formula, case, theory, remark, equilibrium trap charge state with the Fermi level at Ev of GaN [e], stable charge state for the Fermi level at the GaN conduction band minimum [e]
interstitial oxygen near the interfaces of SiO2 with the two polar faces of GaN, "0.2 Å into the GaN from interface 1, the Ga face, (0001), of GaN against SiO2, bonded to 2 Ga + 1 N at charge +2, bonded to 3 Ga at charge -2", DFT-HSE06, one site in one model; shallow levels aren't counted, 1, -2
Ge on Ga's site with added H near the interface of Si3N4 on the polar faces of GaN, "3.2 Å into the GaN from interface 1, the Ga face, (0001), of GaN against Si3N4", DFT-r2SCAN, one site in one model; shallow levels aren't counted; the passivant doesn't stay bonded at the defect; its depth differs with its charge, 2, 0.00
C on Ga's site with added H near the interface of Al2O3 on GaN(0001), "1.3 Å into the GaN from interface 1, the Ga face, (0001), of GaN against Al2O3", DFT-r2SCAN, one site in one model; shallow levels aren't counted; the passivant doesn't stay bonded at the defect; its depth differs with its charge, 2, 0.00